DFT results

| formula | system | theory | remark | log10 of the net rate per site in s⁻¹, ignoring competing reactions (150 °C) | log10 of the net rate per site in s⁻¹, ignoring competing reactions (250 °C) | log10 of the net rate per site in s⁻¹, ignoring competing reactions (350 °C) | log10 of the net rate per site in s⁻¹, ignoring competing reactions (450 °C) |
|---|---|---|---|---|---|---|---|
| SiOCH, modeled as methylated amorphous SiO2 with 2.8 Si-CH3 and 1.4 OH per nm² | reaction O-H* + APTES → O-Si(OEt)2(C3H8N)* + EtOH (APTES = (3-aminopropyl)triethoxysilane), surface cell area 1.45 nm², p = 10 Pa | transition-state theory on ωB97M-V//r²SCAN+rVV10 | r2SCAN+rVV10 missed its lab check on sticking probabilities; one patch of a glass that a learned potential made; the slab may have a lower form | -3.6 | -3.9 | -4.2 | -4.4 |